Computed values

[hybrid DFT (HSE06)] trigonal YOF, H_F defect: upper limit of the stable charge-state range = 2 e
[CCSD(T)//ωB97X-D3(BJ)] exchange reaction SnCl2(g) + Si2H6(g) → SnHCl(g) + SiH3SiH2Cl(g) (remark: not checked against measurements; its basis overbinds saddles with such heavy atoms, so the barrier is probably too low): activation enthalpy ΔH‡ at 298 K for the singlet pathway from isolated reactants = 75.5 kJ mol⁻¹
[PBEsol on r²SCAN+rVV10 geometries] short-circuited Mo(110)/Hf0.5Zr0.5O2(001)/Mo(110) capacitor with a polar Pca2_1 film, 8 cation planes thick, ordered alloy, bcc Mo strained to fit the film, abrupt single-domain model, polarization counted from cubic fluorite, with Ta in place of all the outermost cations and 1/2 O added for each outermost cation at its top interface, polarized away from the top interface (remark: not checked against measurements): change in conduction band offset at the top electrode relative to the stoichiometric interface = 0.36 eV
[RPBE//r²SCAN+rVV10] S-covered Al(111) at a coverage of 4.8 S atoms/nm², starting from the clean surface, reaction 1/2 S2(g) → S(surface), simulation cell with a 0.83 nm² cross-section parallel to the surface (remark: r2SCAN+rVV10 missed its lab check): avg. reaction energy, zero to current coverage = -2.08 eV, average reaction energy from 3.6 per nm² to this coverage = -1.74 eV
[transition-state theory on HSE06-D3(BJ)//r²SCAN+rVV10] β-Si3N4(0001) with 6.0 OH/nm² and 6.0 NH/nm², reaction Mo(C6H6)2 → Mo(C6H6)* + C6H6, surface cell area 1.50 nm², p = 10 Pa (remark: r2SCAN+rVV10 missed its lab check on sticking probabilities; a lower path may exist; an upper limit; from a constrained structure, not a true saddle; the slab has a lower form; with estimated vibrations): base-10 logarithm of the unimolecular rate constant from the adsorbed state in s⁻¹ at 250 °C = -14.8
[HISS + transition-state theory with r²SCAN prefactors] V_O in amorphous In-Zn-O (In:Zn = 2:1 at. ratio) (remark: a learned potential made the glass; not checked against measurements): standard deviation across samples of the Arrhenius activation energy of defect diffusion, charge state +2, 100 to 400 °C = 0.21 eV
[HSE06 on r²SCAN geometries] low-density amorphous InGaZnO4 (4.75 g/cm³), O atom (bonded to 2 In, 1 Ga and 1 Zn; 3.97 Å from the defect) at interstitial H (charge -1; as a hydroxyl; nearest metals Ga at 2.5 Å, Zn at 2.5 Å, Ga at 2.9 Å, Zn at 2.9 Å and Zn at 3.2 Å) (remark: such values missed their lab check; a learned potential made the glass; metals trap two of the electrons, and in HSE06 such forms are almost never as stable as charge +1; includes a lasting rearrangement of the glass): nuclear quadrupole coupling constant C_Q of ¹⁷O = 3.99 MHz
[rev-vdW-DF2] dissociation of adsorbed CH3CH into CH3C* and H* on Si-terminated NbSi2(10-12) (remark: this method missed its lab check): activation energy from the adsorbed reactant = 0.48 eV
[r²SCAN + transition-state theory with r²SCAN vibrations] Ni adatom on Si-terminated fluorite NiSi2(311), most stable bulk-truncated termination (remark: this method missed its lab check on pure metals' adatoms; its lowest form is Ni on Si's site plus Si adatom; which defect holds an off-stoichiometry is unsure; a lower path may exist; a lower form of the defect may exist; this ideal face wouldn't be stable in equilibrium): log10 [δ_sD_s (cm³/s)] across [0-11], 100 °C, stoichiometric compound = -45.4, log10 [δ_sD_s (cm³/s)] across [0-11], 300 °C, stoichiometric compound = -32.8, log10 [δ_sD_s (cm³/s)] across [0-11], 400 °C, stoichiometric compound = -29.4
[DD-PBE0] (O2)_i in amorphous In–Ga–Zn–O (In:Ga:Zn = 3:1:2), at a site beside a void where it rests at charge 0 as a triplet O2 molecule, with O bonded to Zn at 2.48 Å, and O bonded to In at 2.46 Å (remark: a learned potential made the glass; not checked against measurements, and a related check on crystals missed; one site in one model): trap depth E_c − E_t (0/2-) = 1.04 eV, trap depth E_c − E_t (0/-) = 1.17 eV, trap depth E_c − E_t (-/2-) = 0.92 eV
[TASK on r²SCAN+rVV10 geometries] a shorted capacitor of tetragonal (P4mm) BaTiO3 (001) between RuO2-ended SrRuO3(001) electrodes, 13 cation planes thick, ending in BaO, cubic perovskite SrRuO3 strained to fit the film, abrupt single-domain model (remark: not checked against measurements; sensitive to spin): out-of-plane electric field E_film (negative if opposed to the polarization P) = -2.5 MV/cm
[rev-vdW-DF2 on r²SCAN+rVV10 geometries] one Ag atom on free-standing monolayer 1H-WS2 with one S vacancy in the upper face (remark: not checked against measurements): out-of-plane diffusion barrier across the sheet from the top side, from the landing site = 6.83 eV, E_b(bottom→top) through the sheet, referenced to the landing site = 5.44 eV
[r²SCAN on HSE06 geometries] 3C-SiC, O_C-V_Si, 3C polytype, charge -1, spin 1/2, about Cs symmetry, nucleus: O with 3 Si at 1.83 Å, part of the defect, 3.5 Å from the atom with the most spin: oxygen-17 quadrupole coupling constant (QCC) = 7.12 MHz, Voronoi spin population of the atom = 0.001 electrons
[HISS] twofold-coordinated N with a dangling bond (bonded to two Si) near the Si2N2O/Si(001) interface, 0.9 Å into the amorphous Si2N2O from interface 1, total charge +1, reaction: among the atoms of N-H + H on an anion, a step that breaks Si-H, Si-Si, Si-H and N-H and forms Si-Si, Si-N and H-H (remark: one path at one site in one model; a more direct path may be much lower; an end point may not be fully relaxed; more than one step, with one saddle converged; the path dips below its start; not checked against measurements): activation energy of the forward reaction = 1.15 eV
[rev-vdW-DF2//r²SCAN+rVV10] amorphous Al2O3 surface with an F coverage of 7.2 nm⁻², reaction Al* + 3 F* + Hhfac(g) → Al vacancy + AlF2(hfac)(g) + HF(g) at a top Al atom (originally bonded to 2 O and 2 F), simulation cell with a 1.11 nm² cross-section parallel to the surface (remark: r2SCAN+rVV10 missed its lab check on which materials etch; one patch of a glass that a learned potential made; the surface is metastable, as it has a lower form): total reaction energy per atom removed = 1.96 eV
[PBE0-D3(BJ)//ωB97X-D3(BJ)] gas-phase ZrCl3(OAc) fragmenting into ZrCl2(OAc) and atomic chlorine (remark: not checked against measurements): D_0 = 4.67 eV
[harmonic transition-state theory on RPBE//rev-vdW-DF2] the reaction Ir(acac)2* → Ir(acac)* + acac* on Ir(111), acac: acetylacetonate (remark: the barrier may be too low, as DFT didn't follow the whole path; DFT didn't follow the whole path; the saddle is mainly another motion than the bond's breaking): lg(k_fwd/s⁻¹) at 200 °C = 9.8, lg(k_fwd/s⁻¹) at 300 °C = 10.7, lg(k_fwd/s⁻¹) at 400 °C = 11.4, lg(k_rev/s⁻¹) at 300 °C, site-normalised, unit coverages = 6.7
[ωB97M-V//ωB97X-D3(BJ)] gaseous WOCl3, name: trichlorooxotungsten: positive-ion energy change on relaxing from the neutral's geometry = -0.46 eV, anion relaxation energy (E_relaxed − E_neutral geometry) = -0.43 eV
[unimolecular rate theory on ωB97M-V//PBE0-D3(BJ)] gaseous NbBr3, 10 Pa partial pressure, N2 buffer gas at 100 Pa (remark: this method missed its lab check on main-group rates): common logarithm of the upper bound to the total one-step unimolecular thermal decomposition rate in s⁻¹ at 100 °C = -33.9, common logarithm of the upper bound to the total one-step unimolecular thermal decomposition rate in s⁻¹ at 200 °C = -24.1, common logarithm of the upper bound to the total one-step unimolecular thermal decomposition rate in s⁻¹ at 300 °C = -17.8, common logarithm of the upper bound to the total one-step unimolecular thermal decomposition rate in s⁻¹ at 400 °C = -13.5
[r²SCAN+rVV10] RuCp2 adsorbed on chlorinated monoclinic HfO2(-111), with 2.3 terminal Cl and 6.9 bridging Cl per nm², coverage 0.76 per nm², intact: surface distortion energy = 0.01 eV, E_def(adsorbate) = 0.00 eV, ΔE_int of the deformed adsorbate and slab = -0.51 eV, adsorption energy contribution from nonlocal vdW correlation = -0.36 eV
[ωB97M-V/SMD//B3LYP-D4] first intermediate in the aqueous cleavage of the Si-O bond of SiF3-OSi(OH)3 (a cluster model of SiO2) by F⁻, 3 further explicit waters, etchant at 1 mol/L, associative path; at this point: adduct: Si–O(leaving group) Wiberg bond index = 0.69, intrinsic atomic orbital (IAO) charge on the Si center = 2.05 e, charge of the departing O atom in the intrinsic atomic orbital basis = -1.04 e
[r²SCAN+rVV10//rev-vdW-DF2] the reaction MoOF4* + B* → MoOF3* + BF* on Mo(110) (remark: the same calculation in rev-vdW-DF2 missed its lab check): E_TS − E_IS, with the reactants adsorbed separately as the initial state = 0.72 eV
[HSE06 on r²SCAN+rVV10 geometries] polar orthorhombic (space group No. 29) ZrO2 with Si on 6.25% of cation sites, the dopants arranged to fill adjacent cation planes normal to c in turn, stress: 0, cell: Zr30Si2O64, polarization reversal path: lowest found without constraints, formula units switched: 32: computed E_g (at the transition state) = 5.4 eV
[r²SCAN+rVV10] vacancy-compensated antipolar Pbca-Hf0.5Zr0.5O2 (6.25 cation% La, 6.25 cation% Sc, 3.12% of O sites vacant), zero stress, one Hf14Zr14La2Sc2O62 special quasirandom structure (SQS) (remark: not checked against measurements; the polar phase is strongly distorted): relative energy with respect to the ferroelectric Pca2_1 phase = -7.8 meV per formula unit